the gas-phase reaction CoCp2 + SiCl(OSiH3)3 → CoCpCl + Si(OSiH3)3(cyclo[CHCHCHCHCH]), second reactant: a molecular model of a chloride; surface modeled: silica by transition-state theory with Eckart tunneling on ωB97M-V//ωB97X-D3(BJ) (remark: not checked against measurements; needs a change of spin, so may be far slower; another path, which needs no crossing of spins, may set the rate) => base-10 logarithm of the bimolecular rate constant in cm³/(molecule·s) at 100 °C for the quartet pathway in the high-pressure limit -34.1, base-10 logarithm of the bimolecular rate constant in cm³/(molecule·s) at 200 °C for the quartet pathway in the high-pressure limit -30.3, base-10 logarithm of the bimolecular rate constant in cm³/(molecule·s) at 300 °C for the quartet pathway in the high-pressure limit -27.7, base-10 logarithm of the bimolecular rate constant in cm³/(molecule·s) at 400 °C for the quartet pathway in the high-pressure limit -25.9
bare (100) face of Si<sub>0.5</sub>Ge<sub>0.5</sub> reconstructed into a p(2×2) pattern of tilted dimers, one impact of a neutral 50 eV Ar atom, incident along the normal, on a line that passes 0.80 Å from Ge at the top and 1.81 Å from Ge 1.5 Å below the top, slab at 0 K, at the moment of the greatest force on the projectile by r2SCAN+rVV10 on r2SCAN geometries (remark: not checked against measurements; one trajectory, not a mean) => P.E. w.r.t. the resting slab and a non-interacting projectile 21.55 eV
amorphous In-Zn oxide (In:Zn = 1:3), O atom (bonded to 1 In and 3 Zn; 2.79 Å from the defect) at an O vacancy holding one H (charge -1; as H on metal; the missing O was bonded to 2 In and 1 Zn; nearest metals Zn at 1.9 Å, In at 2.1 Å, In at 2.2 Å, Zn at 2.6 Å and Zn at 2.9 Å) by r2SCAN (remark: such values missed their lab check; a learned potential made the glass; it may ionize in a larger cell; metals trap two of the electrons, and in HSE06 such forms are almost never as stable as charge +1) => NQCC C_Q for ¹⁷O 2.97 MHz, quadrupolar asymmetry 0.55
clean Rh(111), band of the C-C stretch of CH bonded to two C and Rh (mixed with the skeletal bend at Rh bonded to two C and 9 Rh; the lower in wavenumber of 2 such; one mode per cell) at the reacting site before the step C5H5* + H* → CpH (earlier: CpH dissociates at a bond to H), 1.0 nm² cell by r2SCAN+rVV10 (remark: not checked against measurements) => per-cell infrared absorption intensity for light polarized normal to the surface 0.9 km/mol
wurtzite ZnO (P63mc), Rh on Zn's site, charge 0, spin 3/2, about C3v symmetry, nucleus: Zn with 4 O at 1.96 to 1.98 Å, 3.24 Å from the atom with the most spin, mean of 3 alike by HSE06 (remark: the isotropic part lacks core polarization) => ⁶⁷Zn principal hyperfine coupling constant (smallest in magnitude) -0.83 MHz, ⁶⁷Zn HFC tensor eigenvalue of intermediate magnitude -0.94 MHz, principal component of A(⁶⁷Zn) with the largest absolute value -1.27 MHz
binding of HF to aqueous [MoOF(OH)<sub>3</sub>(H<sub>2</sub>O)]⁻, giving [MoOF<sub>2</sub>(OH)<sub>2</sub>]⁻ with release of 2 H<sub>2</sub>O by ωB97M-V/SMD//B3LYP-D4 with no outer waters (remark: not checked against measurements, and ωB97M-V/SMD's mean absolute error on binding constants is 9.3 log units) => log_10 K (25 °C) 9.9, standard Gibbs free energy of reaction at 25 °C -56.4 kJ mol⁻¹
interstitial H in amorphous In-Sn oxide (In:Sn = 9:1) by HISS (remark: a learned potential made the glass; not checked against measurements) => σ<sub>sites</sub> of the minimum single-hop proton hopping barrier to another O, q = +1 0.29 eV
gas-phase reaction Zn(acac)2(NH3) → Zn(acac)2 + NH3, acac: acetylacetonato by a collision-limit estimate on PBE0-D3(BJ) (remark: not checked against measurements; at the collision or kT/h limit) => upper bound on log10(k∞/s⁻¹) at 300 °C 13.1
amorphous SiO<sub>2</sub> capped with amorphous HfO<sub>2</sub>, Hf atom (bonded to 5 O at 1.95 to 2.12 Å; 4.5 Å from the defect's centre; 1.3 Å into the amorphous HfO2 from the interface) at an O vacancy with added H (charge +3; 0.9 Å into the amorphous HfO2 from the interface) in a stack by HSE06 ΔSCF (remark: atoms' shifts narrowly missed their lab check; one small model of the interface; includes a wider rearrangement of the stack; atoms move off their sites; the passivant doesn't stay bonded at the defect; the frozen core made Hf's shifts 21% too large in test molecules) => Hf 4f core-electron binding energy shift (ΔCEBE), zeroed at the interior average of the amorphous HfO<sub>2</sub> film without the defect 1.01 eV
ordered Hf<sub>0.5</sub>Zr<sub>0.5</sub>O<sub>2</sub> (Pc, no. 7), O<sub>i</sub>–Si<sub>Hf</sub> pair, polar orthorhombic phase, Hf and Zr in alternate (001) planes, charge -1, spin 1/2, about C1 symmetry, nucleus: Hf with 7 O at 2.04 to 2.22 Å, 3.42 Å from the atom with the most spin by DD-PBE0 on HSE06 geometries (remark: this charge is never the stable one) => Voronoi atomic spin population ρ 0.004 electrons
borosilicate glass with an atomic ratio B:Si = 4:15 (modeled as Si<sub>30</sub>B<sub>8</sub>O<sub>72</sub>), reaction B-O + H2 → B-H + H-O of one molecule with one B-O bond, at one 1.36 Å bond picked as typical, with the attacked B bonded to 3 O, and the leaving O to 1 B and 1 Si at an angle of 125° to the bond, in the product by r2SCAN+rVV10 (remark: the glass is a bond-switching model; the attacked bond doesn't fully break) => distance between the attacked B and the leaving O 1.65 Å, distance between the attacked B and the attacking H of the molecule 1.21 Å, H···H distance (attacking atom of the molecule to transferred atom) 2.66 Å, leaving O–transferred H separation 0.98 Å
wurtzite GaN (P63mc), Be on Ga's site next to a vacancy of Ga, in its lowest form at each charge by HSE06 (remark: the spin is unsure; not checked against measurements) => algebraically smallest eigenvalue of P<sub>ij</sub>, the elastic dipole tensor, in the -1 charge state with E<sub>F</sub> at the valence-band edge (positive if the crystal expands) -6.1 eV, intermediate principal value of the elastic dipole tensor (positive = expansive) for charge state -1, Fermi level at the VBM -4.1 eV, largest principal value of the elastic dipole tensor in charge state -1 with the Fermi level at the VBM (positive for lattice expansion) -2.5 eV
ZnF2(110), ligand transfer F* + AlCl(CH3)2 → CH3* + AlFCl(CH3), which hands CH3 to a top Zn atom (originally bonded to 5 F; already with 1 CH3 in place of as many F), 1.65 nm² cell by RPBE//r2SCAN+rVV10 (remark: r2SCAN+rVV10 missed its lab check on barriers; a higher saddle may lie on the way; a lower path may exist; the barrier may be largely the molecule's release from another site) => E(TS) − E(adsorbed state) 1.65 eV, transition state energy with respect to the separated reactants 0.70 eV, reverse barrier from the adsorbed products 1.00 eV
a-SiO<sub>2</sub> surface at a coverage of 4.1 OH/nm², band of the rock of CH3 bonded to Si (mixed with the motion of the slab's own bonds; the 2nd highest in wavenumber of 3 such; 3 modes per cell) at the reacting site after the step O-H* + SiMe3(NC4H8) → O-SiMe2(NC4H8)* + CH4, 1.5 nm² cell by rev-vdW-DF2 (remark: not checked against measurements; one small patch, and a learned potential made the glass; the product may have lower forms) => per-cell infrared absorption intensity for light polarized normal to the surface 7.8 km/mol
the reaction C2H4* → CH2CH* + H* on Si/Ti-terminated Ti5Si3(0001) by RPBE//rev-vdW-DF2 (remark: not checked against measurements; the program warned about an electronic state) => ΔE of reaction with adsorbates at infinite separation -0.81 eV
a Ga dangling bond (backed by two As and one O) near the interface of Al2O3 on cation-terminated In0.5Ga0.5As(001), 0.5 Å into the In0.5Ga0.5As from interface 1, the upper cation-terminated (001) face of In0.5Ga0.5As against Al2O3, total charge 0, reaction: Ga-H + H2O → Ga-OH + H2 by HSE06 + transition-state theory with a kT/h prefactor (remark: one path at one site in one model; not checked against measurements) => base-10 logarithm of the zero-point-corrected forward rate in s⁻¹ at 125 °C -0.9, base-10 logarithm of the zero-point-corrected forward rate in s⁻¹ at 400 °C 5.0
hexagonal La<sub>2</sub>O<sub>3</sub>, Fe<sub>La</sub>, charge +3, spin 2, about C1 symmetry, nucleus: O with 1 Fe at 1.73 Å and 3 La at 2.65 to 2.79 Å, 1.73 Å from the atom with the most spin by r2SCAN on HSE06 geometries (remark: this charge is never the stable one; a lower, rearranged state exists; in a test radical the isotropic part was over 25% off the all-electron value) => isotropic hyperfine interaction with the oxygen-17 nucleus -12.0 MHz, anisotropic ¹⁷O hyperfine coupling constant b (A∥ = a + 2b) -5.02 MHz
reaction Ni(tmeda)Cl2(g) + HCHO(g) → Ni(s) + tmeda(g) + CO(g) + 2 HCl(g), tmeda: tetramethylethylenediamine by CCSD(T) with measured sublimation enthalpies => 298 K reaction enthalpy 1.47 eV
elementary reaction HfCl<sub>4</sub>(ads) + SiH<sub>3</sub>(ads) → HfCl<sub>3</sub>(ads) + SiH<sub>3</sub>Cl(ads) on the Si-terminated (210) surface of HfSi in the b < c < a setting by rev-vdW-DF2 (remark: this method missed its lab check) => activation barrier from reactants adsorbed at infinite separation 0.88 eV
pristine MgO(100), ordered monolayer of the amine C10H6F17N (R-NH2 → RNH2*, R = 1H,1H,2H,2H-perfluorodecyl), 3.79 molecules per nm², 2 per cell by r2SCAN+rVV10 on rev-vdW-DF2 geometries (remark: not checked against measurements) => energy of reaction per attached molecule starting from the unfunctionalised substrate and the gas (negative if downhill) -1.53 eV
stibnite (Sb<sub>2</sub>S<sub>3</sub>), Pb<sub>Sb</sub>, on the 4c site with 6 S neighbours at a mean 2.84 Å by r2SCAN+rVV10 with HSE06 band edges (remark: spin-orbit coupling matters here, and is left out; this method missed its lab check) => (+/-) thermodynamic transition level above the valence band edge 0.40 eV, (+/-) thermodynamic transition level below the conduction band edge 1.43 eV
wet-etch step in which H<sub>3</sub>PO<sub>4</sub> in water breaks the Si-O bond of the SiO<sub>2</sub> cluster model SiF<sub>3</sub>-OSiH<sub>3</sub>, 6 further explicit waters, etchant at 1 mol/L, associative path by ωB97M-V/SMD//B3LYP-D4 (remark: this method missed its lab check) => electronic energy ΔE of the prereaction complex referenced to the free reactants -34.5 kJ mol⁻¹, ΔE‡_el (separated reactants → TS1, Si-O bond formation) -31.5 kJ mol⁻¹, electronic energy change from the separated reactants to the first intermediate (adduct) -65.1 kJ mol⁻¹, electronic energy change from the separated reactants to the second transition state, in which a new Si–O bond is formed -45.7 kJ mol⁻¹, ΔE<sub>elec</sub> of INT2 (adduct) vs. separated reactants -71.4 kJ mol⁻¹, electronic energy of TS3 (3 H transfers) relative to the separated reactants -44.9 kJ mol⁻¹
zinc-blende GaAs, B<sub>Ga</sub>–As<sub>Ga</sub> pair, charge +1, spin 1/2, about Cs symmetry, nucleus: As with 1 B at 2.14 Å and 3 Ga at 2.49 Å, 3.43 Å from the atom with the most spin by DD-PBE0 on HSE06 geometries (remark: the isotropic part lacks core polarization) => isotropic part of the ⁷⁵As hyperfine interaction 85.6 MHz, axial component T of the As-75 hyperfine tensor (A∥ = a<sub>iso</sub> + 2T) 5.33 MHz
amorphous In-Zn oxide (In:Zn = 1:1), In atom (neighbours O at 2.06, 2.14, 2.21, 2.25 and 2.26 Å; nearest metal Zn at 3.01 Å; 3.97 Å from the defect) at an O vacancy with one H 2.7 Å away (charge 0; as H on metal; the missing O was bonded to 2 In and 1 Zn; the metals nearest to the vacant site are In at 1.7 Å, Zn at 2.1 Å, In at 2.2 Å, In at 3.1 Å and Zn at 3.7 Å) by r2SCAN (remark: not checked against measurements; a learned potential made the glass; this method's Ga and In couplings were 30 to 70% too small in two measured radicals; the isotropic part lacks core polarization; this form is never the stable one in HSE06) => ¹¹⁵In isotropic hyperfine coupling constant 46.9 MHz, smallest-magnitude eigenvalue of the In-115 hyperfine matrix 44.7 MHz, principal hyperfine parameter A<sub>ii</sub> of ¹¹⁵In (second largest in magnitude) 45.1 MHz, ¹¹⁵In hyperfine coupling tensor principal component (largest in magnitude) 50.8 MHz